First-principles data

| formula | space group | functional | remark | computed bandgap energy [eV] |
|---|---|---|---|---|
| Y2Ga3Al3(BO3)8 | P1, No. 1 | DFT-HSE06 | - | 7.1 |
| KNaCdSnS4 | I-4 | DFT-HSE06 | - | 3.0 |
| NdMnO4 | I41/amd | DFT-HSE06 | 4f levels left out | 3.2 |
| Hf7ZrO16 | P-1, No. 2 | GW (G₀W₀@r2SCAN) | - | 6.0 |